## C54-TiSi₂(001), restructured from the clean surface, after adsorbing 11.5 F per nm², reaction HF(g) → F(surface) + 1/2 H2(g), 1.57 nm^2 surface supercell
RPBE//r2SCAN+rVV10 results
remark: not checked against measurements; a rebuilt layer, which a real surface needn't reach
integral reaction energy at this coverage, averaged from zero coverage: -1.14 eV

## SiO₂(101) surface (α-cristobalite) bearing 4.9 OH/nm² as single silanols, reaction O-H* + SiMe3(OMe) + NH3 → O-SiMe3* + MeOH + NH3 (first ligand exchange), periodic surface cell, 1.63 nm²
rev-vdW-DF2//r2SCAN+rVV10 results
remark: r2SCAN+rVV10 missed its lab check on barriers; a higher saddle may lie on the way; a lower path may exist; the saddle covers only a later part of the step; the saddle covers only part of the step
Eb,rev referenced to the adsorbed products: 1.17 eV

## a-HfO₂ with 6.7 surface OH sites per nm², band of the bend of OH bonded to two Hf (mixed with the symmetric Hf-O stretch of OH bonded to two Hf; the 6th highest in wavenumber of 6 such; 2 modes per cell), supercell cross-section 1.2 nm²
r2SCAN+rVV10 results
remark: such values missed their lab check in r2SCAN+rVV10; one small patch, and a learned potential made the glass; less sure, as it couples to atoms that were held
harmonic frequency ω of the band's lowest-frequency mode: 461 1/cm
harmonic wavenumber of the highest mode in the band: 471 1/cm

## CH₄ on fluorinated anatase TiO₂(001) exposing 4.7 terminal F per 100 Å², undissociated, 0.78 molecules/nm²
r2SCAN+rVV10 results
remark: not checked against measurements; the real surface's reconstruction is left out
E_ads (negative for stable adsorption): -0.17 eV